First-principles data

Calculations on the (0001) facet of MgCr3(SO4)6 (space group R3) (outermost layer Cr, subsurface 3 O, 3 O, 3 S, 3 O and MgO3) with DFT (r2SCAN) yield a WF of 7.6 eV. With DFT (r2SCAN), we obtain for the (102) facet of TlCu4Se3 (space group P4/mmm) (outermost layer Cu, subsurface Cu and Se) a WF of 4.9 eV. With DFT (r2SCAN), we obtain for the (100) facet of LaPd2Ge (space group Pnma) (outermost layer La, subsurface Ge) a WF of 2.7 eV. With DFT (r2SCAN), we obtain for the (001) facet of Rh3Te4 (space group C2/m) (outermost layer Rh, subsurface Te) a WF of 4.2 eV. Calculations on the (010) facet of Ca5Al2Bi6 (space group Pbam) (outermost layer Ca, subsurface Bi) with r²SCAN+rVV10 yield a WF of 2.5 eV. Calculations on the (001) surface of Mo5B2P (space group I4/mcm) (ending in P over 2 Mo) with DFT (r2SCAN) yield a WF of 4.7 eV. Calculations on the (001) facet of Ag2Te3S (space group Cc) (outermost layer Ag, subsurface AgTe) with r²SCAN+rVV10 yield a WF of 4.9 eV. Calculations on the (100) facet of Ba2PdPtIn4 (space group Amm2) (outermost layer In, subsurface BaPd) with DFT (r2SCAN) yield a WF of 3.8 eV. With DFT (r2SCAN), we obtain for the (11-20) facet of Mn4Co3 (space group R-3) (outermost layer a half layer of Mn, subsurface MnCo) a WF of 3.9 eV. Calculations on the (100) facet of NiPd3Si4 (space group P2_1/m) (outermost layer a half layer of Si, subsurface Si and 4 Pd) with DFT (r2SCAN) yield a WF of 4.8 eV. Calculations on the (010) facet of marcasite chromium diantimonide (outermost layer Sb, subsurface Cr) with DFT (r2SCAN) yield a WF of 4.7 eV. With DFT (r2SCAN), we obtain for the (101) facet of YNi2B2C (yttrium nickel borocarbide) (space group I4/mmm) (outermost layer Ni, subsurface B) a WF of 4.9 eV.